At the LDA on r²SCAN+rVV10 geometries level, a free-standing (001) film of 6 cation layers cut from polar orthorhombic (Pca21) ZrO2 (polar axis c, with 1 × (O replaced by 2 F) on each face per 27 Å² cell, faces named by its polarization as cut) (remark: not checked against measurements) shows an energy of the crystal that it was cut from relative to the bulk monoclinic (P21/c) phase of 40.1 meV per cation.

According to PBEsol on r²SCAN+rVV10 geometries, a free-standing (110) slab of tetragonal (P42/nmc) Hf0.5Zr0.5O2 with 6 cation layers (indexed on a 3.6 × 3.6 × 5.2 Å cell, Hf and Zr in alternate planes, with 1 × (O added as a peroxide) on each face per 26 Å² cell) (remark: not checked against measurements) has an energy of the crystal that it was cut from relative to the bulk monoclinic (P21/c) phase of 106.6 meV per cation.

According to LDA on r²SCAN+rVV10 geometries, a free-standing (112) slab of tetragonal (P42/nmc) HfO2 with 7 cation layers (indexed on a 3.6 × 3.6 × 5.2 Å cell, bare) (remark: not checked against measurements) has an energy of the crystal that it was cut from relative to the bulk monoclinic (P21/c) phase of 114.6 meV per cation.